Computed values

According to PET-OMAD-S (machine-learned potential), Ta3MoAsP3 (Amm2) has a shear modulus (Hill average) of 108.8 GPa, a Young's modulus (Hill average) of 275.2 GPa, a Poisson's ratio (Hill average) of 0.265, a longitudinal speed of sound in a polycrystal of 5.615 km/s, a transverse speed of sound in a polycrystal of 3.176 km/s and an elastic Debye temperature of 421.6 K.
According to MACE-MPA-0 (machine-learned potential), TaTiCo6 (P4/mmm) has a shear modulus (Hill average) of 97.39 GPa, a Young's modulus (Hill average) of 253.2 GPa, an elastic constant C11 of 298.2 GPa, an elastic constant C12 of 162.9 GPa, an elastic constant C13 of 178.2 GPa and an elastic constant C33 of 263.7 GPa.
According to PET-OMat-S (machine-learned potential), trigonal LaLi2NaSb2 (P-3m1) has a shear modulus (Hill average) of 29.65 GPa, a Young's modulus (Hill average) of 70.47 GPa, an elastic constant C11 of 83.25 GPa, an elastic constant C12 of 16.63 GPa, an elastic constant C13 of 19.37 GPa and an elastic constant C33 of 63.80 GPa.
At the PET-MAD-S 1.6 (machine-learned potential) level, tetragonal HfSi3C4 (P-4m2) (remark: doubtful: the cell is unstable against strain in DFT) shows a shear modulus (Hill average) of 80.08 GPa, a Young's modulus (Hill average) of 211.1 GPa, an elastic constant C11 of 421.8 GPa, an elastic constant C12 of 33.68 GPa, an elastic constant C13 of 128.5 GPa and an elastic constant C33 of 318.0 GPa.
According to PET-OMAD-S (machine-learned potential), tetragonal GaPt2Hf2Sb (I-42d) has a shear modulus (Hill average) of 64.97 GPa, a Young's modulus (Hill average) of 169.9 GPa, an elastic constant C11 of 218.2 GPa, an elastic constant C12 of 114.3 GPa, an elastic constant C13 of 112.1 GPa and an elastic constant C33 of 214.1 GPa.
At the LDA level, monoclinic BiIn2SbSe4 (P2/m) shows a shear modulus (Hill average) of 23.17 GPa, a Young's modulus (Hill average) of 60.05 GPa, a Poisson's ratio (Hill average) of 0.296, a longitudinal speed of sound in a polycrystal of 3.384 km/s, a transverse speed of sound in a polycrystal of 1.821 km/s and an elastic Debye temperature of 204.2 K.
At the PBEsol level, monoclinic SnCdAgCuS2Te2 (C2) shows a shear modulus (Hill average) of 16.88 GPa, a Young's modulus (Hill average) of 45.92 GPa, a Poisson's ratio (Hill average) of 0.360, a longitudinal speed of sound in a polycrystal of 3.681 km/s, a transverse speed of sound in a polycrystal of 1.722 km/s and an elastic Debye temperature of 194.0 K.
At the MACE-MPA-0 (machine-learned potential) level, orthorhombic Al6InP7 (Imm2) shows a shear modulus (Hill average) of 42.50 GPa, a Young's modulus (Hill average) of 110.5 GPa, a Poisson's ratio (Hill average) of 0.300, a Vickers hardness (empirical estimate) of 6.418 GPa, a longitudinal speed of sound in a polycrystal of 7.390 km/s and a transverse speed of sound in a polycrystal of 3.948 km/s.
According to PET-OMat-S (machine-learned potential), CaCoPtO6 (P312) has a shear modulus (Hill average) of 41.62 GPa, a Young's modulus (Hill average) of 109.3 GPa, an elastic constant C11 of 193.0 GPa, an elastic constant C12 of 103.8 GPa, an elastic constant C13 of 63.35 GPa and an elastic constant C33 of 102.3 GPa.
According to SevenNet-0 (machine-learned potential), orthorhombic Fe2MnMo3W3Nb3 (Imm2) has a shear modulus (Hill average) of 40.63 GPa, a Young's modulus (Hill average) of 115.1 GPa, a highest zone-centre vibration of the computed cell of 230.7 cm⁻¹, an energy of mixing from NbWMoMn and NbWMoFe in the F-43m structure of -9.302 meV/atom, a Poisson's ratio (Hill average) of 0.416 and a longitudinal speed of sound in a polycrystal of 4.940 km/s.
At the PET-OMAD-S (machine-learned potential) level, rhombohedral Mo4V (R-3m) shows a shear modulus (Hill average) of 86.33 GPa, a Young's modulus (Hill average) of 231.7 GPa, an elastic constant C11 of 353.5 GPa, an elastic constant C12 of 180.9 GPa, an elastic constant C13 of 199.8 GPa and an elastic constant C33 of 332.1 GPa.
At the PET-OMat-S (machine-learned potential) level, trigonal Zn4Mg2Se5Te (P3m1) shows a shear modulus (Hill average) of 19.87 GPa, a Young's modulus (Hill average) of 52.44 GPa, an elastic constant C11 of 77.73 GPa, an elastic constant C12 of 37.15 GPa, an elastic constant C13 of 29.04 GPa and an elastic constant C33 of 89.92 GPa.
According to PET-MAD-S 1.6 (machine-learned potential), monoclinic AgKRbAs (P21/m) has a shear modulus (Hill average) of 11.50 GPa, a Young's modulus (Hill average) of 29.41 GPa, a highest zone-centre vibration of the computed cell of 218.3 cm⁻¹, a Poisson's ratio (Hill average) of 0.279, a longitudinal speed of sound in a polycrystal of 3.034 km/s and a transverse speed of sound in a polycrystal of 1.680 km/s.
According to MACE-MPA-0 (machine-learned potential), tetragonal Sn3InAu2 (P-4m2) has a shear modulus (Hill average) of 15.55 GPa, a Young's modulus (Hill average) of 43.22 GPa, an elastic constant C11 of 85.29 GPa, an elastic constant C12 of 59.76 GPa, an elastic constant C13 of 50.58 GPa and an elastic constant C33 of 93.42 GPa.
At the PET-OMat-S (machine-learned potential) level, orthorhombic Sr2BaS3 (Immm) shows a shear modulus (Hill average) of 28.82 GPa, a Young's modulus (Hill average) of 71.38 GPa, a Poisson's ratio (Hill average) of 0.238, a longitudinal speed of sound in a polycrystal of 4.704 km/s, a transverse speed of sound in a polycrystal of 2.757 km/s and an elastic Debye temperature of 293.4 K.
At the PBEsol level, rhombohedral ScK2RbBr6 (R3) shows a shear modulus (Hill average) of 4.77 GPa, a Young's modulus (Hill average) of 12.86 GPa, an elastic constant C11 of 22.85 GPa, an elastic constant C12 of 14.13 GPa and an elastic constant C13 of 10.90 GPa.